First-principles data

crystal	system	functional	remark	log k (base 10, s⁻¹) referenced to the adsorbed state, T = 300 °C	log k (base 10, s⁻¹) referenced to the adsorbed state, T = 400 °C
α-cristobalite SiO2(101) terminated by 4.9 non-geminal single silanol groups per nm²	reaction O-H* + VCl4 → O-VCl3* + HCl (first ligand exchange), 1.63 nm² supercell	transition-state theory on HSE06-D3(BJ)//r2SCAN+rVV10 with a ωB97M-V cluster correction	r2SCAN+rVV10 missed its lab check on barriers	6.9	7.7